r²SCAN+rVV10, for the best-conducting or the mean polarisation run on Bi₆TaO₁₂ (space group R-3) finished: energy of the lowest plasmon for the best-conducting or the mean polarisation = 0.87 eV
r²SCAN, for the best-conducting or the mean polarisation run on Mg3WON3 (space group Pm-3m) finished: energy of the lowest plasmon for the best-conducting or the mean polarisation = 1.85 eV
r²SCAN, for the best-conducting or the mean polarisation run on LiCu3S8 (space group R-3) finished: energy of the lowest plasmon for the best-conducting or the mean polarisation = 1.96 eV
r²SCAN, for the best-conducting or the mean polarisation run on Hf₄V₃C₃Cl₇F (space group P3m1) (remark: above a zero of ε1 at 1.36 eV that is too damped to count) finished: energy of the lowest plasmon for the best-conducting or the mean polarisation = 21.30 eV